{"formula": "SrZnO2 (strontium zinc oxide)", "sg": "P3_121", "xc": "HISS", "direction-averaged hole mass m_h (harmonic mean) [m0]": 2.280, "shear modulus (VRH average) [GPa]": 36.56, "Hill-averaged Young's modulus [GPa]": 98.54, "elastic stiffness constant C11 [GPa]": 164.1, "elastic stiffness constant C12 [GPa]": 97.84, "elastic stiffness constant C13 [GPa]": 76.40}
{"formula": "LaLuCN2O2", "sg": "P3m1", "xc": "DFT (r2SCAN)", "remark": "doubtful", "direction-averaged hole mass m_h (harmonic mean) [m0]": 1.799}
{"formula": "Ba2ZnO2I2", "sg": "C2/m", "xc": "DFT (PBEsol)", "remark": "doubtful", "direction-averaged hole mass m_h (harmonic mean) [m0]": 1.107}
{"formula": "KSrHgBi", "sg": "F-43m", "xc": "DFT (LDA)", "direction-averaged hole mass m_h (harmonic mean) [m0]": 0.608}
{"formula": "Au4SnGe3As4", "sg": "P1", "xc": "hybrid DFT (HSE06)", "direction-averaged hole mass m_h (harmonic mean) [m0]": 0.200, "mixing energy relative to AuSnAs and AuGeAs in the C2 structure [meV atom⁻¹]": 7.529}
{"formula": "GeSiS2Se2", "sg": "C2", "xc": "SCAN+rVV10", "direction-averaged hole mass m_h (harmonic mean) [m0]": 1.119}
{"formula": "Ca2MgS3", "sg": "P-3m1", "xc": "SCAN", "direction-averaged hole mass m_h (harmonic mean) [m0]": 0.563}
{"formula": "K2ThBr6", "sg": "P-31m", "xc": "HSE06+D3(BJ)", "remark": "doubtful", "direction-averaged hole mass m_h (harmonic mean) [m0]": 1.210}
{"formula": "BeInAlTeSe3", "sg": "P1", "xc": "DFT (r2SCAN)", "remark": "doubtful", "direction-averaged hole mass m_h (harmonic mean) [m0]": 0.450}
{"formula": "Cs2PbZn2Te4", "sg": "C2/m", "xc": "BLYP", "remark": "doubtful", "direction-averaged hole mass m_h (harmonic mean) [m0]": 0.919}
{"formula": "NaLaOsH6", "sg": "F-43m", "xc": "HLE16", "remark": "doubtful", "direction-averaged hole mass m_h (harmonic mean) [m0]": 3.018}
{"formula": "BaSr3AsSe2I", "sg": "Pm", "xc": "DFT (PBEsol)", "direction-averaged hole mass m_h (harmonic mean) [m0]": 0.398, "shear modulus (VRH average) [GPa]": 22.34, "Hill-averaged Young's modulus [GPa]": 55.93, "maximum zone-centre phonon frequency ω_max of the modelled cell [cm⁻¹]": 158.5, "mixing energy relative to Ba4AsSe2I and Sr4AsSe2I in the P2/m structure [meV atom⁻¹]": 6.750, "Poisson's ratio (Voigt–Reuss–Hill average)": 0.252}
{"formula": "La6IrO12", "sg": "R-3", "xc": "r²SCAN+D3(BJ)-ATM", "direction-averaged hole mass m_h (harmonic mean) [m0]": 3.781, "maximum site-projected spin moment [Bohr magnetons]": 1.397}
{"formula": "Al4AsSb3", "sg": "R3m", "xc": "DFT (r2SCAN)", "direction-averaged hole mass m_h (harmonic mean) [m0]": 0.219}
{"formula": "CsInBiH", "sg": "P3m1", "xc": "DFT (r2SCAN)", "remark": "doubtful: the gap is so narrow that the bands may be inverted", "direction-averaged hole mass m_h (harmonic mean) [m0]": 0.059}
{"formula": "SrSWO6", "sg": "P3", "xc": "rMS-RPBEl", "direction-averaged hole mass m_h (harmonic mean) [m0]": 4.454}